Calculated properties

| Crystal | Space group | System | Theory | (0001) out-of-plane strain [%] |
|---|---|---|---|---|
| Hf3ZrS3Se5 | P3m1 | +3.6% (0001) biaxial strain | PBE+D3(BJ) | -1.598 |
| RhCo | P3m1 | +1.2% (0001) biaxial strain | PBEsol | -0.764 |
| Ga2AlN2P | P3m1 | +0.75% (0001) biaxial strain | PBE | -0.406 |
| Hf5S2Se8 | P-3m1 | +3% (0001) biaxial strain | PBE+D3(BJ) | -1.286 |
| In3Al2As5 | R3m | +2% (0001) biaxial strain | r2SCAN | -1.042 |
| rhombohedral BaTiO3 | - | -0.8% (0001) biaxial strain | PBE | 0.224 |
| ZrMoN2 | P-6m2 | -1% biaxial strain in the (0001) plane | PBEsol | 1.091 |
| ScGe2SbTe5 | P3m1 | +1.5% (0001) biaxial strain | rev-vdW-DF2 | -1.221 |